When LaRhSn3 [I4mm] is calculated with PBEsol+DMFT, the highest long-lived on-site d-electron moment in the paramagnetic (PM) phase is 0.022 μ_B, the largest equal-time local magnetic moment of any d shell is 1.123 μ_B and the effective mass enhancement is 1.023. When PbSn3Te2Se2 [Cmmm] is calculated with r²SCAN (remark: doubtful: the cell and its end members may not have kept one structure), the ΔE_mix vs. Cmmm PbSn3Te4 and Cmmm PbSn3Se4 is 41.51 meV/atom. We ran PBEsol on Au2ZnSnS3Te [#8] (in the Au2CdSnS3Te lattice) and found that its calculated bandgap energy is 0.0 eV. We ran PBEsol on LuInSe2 [#166] and found that its average volume per atom is 26 Å³ per atom.